Calculated properties

With r2SCAN+rVV10, we obtain for BaSr2Mg6N6 (P-31m, no. 162) a mass density of 4.08 g/cm3, a formation energy ΔEcp relative to the most competing phases of 35 meV atom⁻¹ and a cohesive energy of 3.93 eV per atom. Calculations on Nb7Co6Au6Hg2Sn7 (Amm2, no. 38) with r2SCAN meta-GGA yield a mass density of 11.34 g/cm3, a formation energy ΔEcp relative to the most competing phases of 74 meV atom⁻¹, a cohesive energy of 4.35 eV per atom and a Fermi-level density of states of 0.31 per eV per atom. Calculations on BeReON2H (Pm, no. 6) with r2SCAN+rVV10 yield a mass density of 8.11 g/cm3, a formation energy ΔEcp relative to the most competing phases of 21 meV atom⁻¹ and a cohesive energy of 5.62 eV per atom. Calculations on LaLu2O3N (Pnma, no. 62) with r2SCAN meta-GGA yield a mass density of 9.23 g/cm3, a formation energy ΔEcp relative to the most competing phases of 152 meV atom⁻¹ and a cohesive energy of 6.84 eV per atom. Calculations on NaGeP (P63mc) with r2SCAN+rVV10 yield a mass density of 3.29 g/cm3 and a cohesive energy of 3.27 eV per atom. Calculations on K3NaMg6Sn2O12 (C2/m) with r2SCAN+rVV10 yield a mass density of 4.32 g/cm3, a formation energy ΔEcp relative to the most competing phases of 49 meV atom⁻¹ and a cohesive energy of 4.75 eV per atom. Experiment gives Cu2CdGeS4 (wurtz-stannite, Pmn21) a density of 4.595 g/cm³ (300 K, X-ray). Calculations on kesterite Cu2CdGeS4 (I-4, no. 82) with r2SCAN+rVV10 yield a mass density of 4.67 g/cm3, a formation energy ΔEcp relative to the most competing phases of 15 meV atom⁻¹ and a cohesive energy of 3.75 eV per atom. Calculations on CeHf7O16 (P1, no. 1) with r2SCAN meta-GGA yield a mass density of 9.92 g/cm3, a formation energy ΔEcp relative to the most competing phases of 44 meV atom⁻¹ and a cohesive energy of 7.66 eV per atom.